Within r2SCAN+rVV10, Ge2 Li2 S5 in Imm2 is found to have a bulk modulus B of 35 GPa. arsenic triselenide (As₂Se₃) in Pnma was studied in r2SCAN+rVV10, where its bulk modulus B equals 25 GPa. As measured, As2Se3 (amorphous) has a bulk modulus of 14.37 GPa (298 K, adiabatic). the Li-Cu compound LiCu₃ in Pm-3m was studied in r²SCAN, where its bulk modulus B equals 108 GPa. Within r²SCAN, the strontium cadmium silicide Sr₄CdSi₇ in Fmm2 is found to have a bulk modulus B of 56 GPa. the yttrium rhenium beryllium boride YReBeB₃ in Pbam was studied in r²SCAN, where its bulk modulus B equals 202 GPa. cubic VFeSb was studied in r²SCAN, where its bulk modulus B equals 66 GPa. Within r2SCAN+rVV10, As9 P2 Rb3 in Pbcn is found to have a bulk modulus B of 14 GPa. the titanium ruthenium oxide TiRu₇O₁₆ in Immm was studied in r²SCAN, where its bulk modulus B equals 262 GPa. BaPdS in P213 was studied in PBEsol, where its bulk modulus B equals 63 GPa. Within r²SCAN, the nickel beryllium phosphide Ni₂Be₂P in P3m1 is found to have a bulk modulus B of 176 GPa. Within r2SCAN+rVV10, Bi2 Sb1 Te1 in R-3m is found to have a bulk modulus B of 57 GPa. Within r2SCAN+U, the aluminum hafnium molybdenum oxide AlHfMo₃O₈ in P6₃mc is found to have a bulk modulus B of 165 GPa. Within r²SCAN, Al1 As2 Ge2 Li1 Si7 in R3m is found to have a bulk modulus B of 65 GPa. Within r²SCAN, the lithium nickel oxide LiNi₇O₈ in P-1 is found to have a bulk modulus B of 200 GPa. Within r2SCAN+rVV10, Ga1 Sb1 Te1 Zn1 in R3m is found to have a bulk modulus B of 53 GPa. BaLa2TiO6 in Pc was studied in r²SCAN, where its bulk modulus B equals 137 GPa.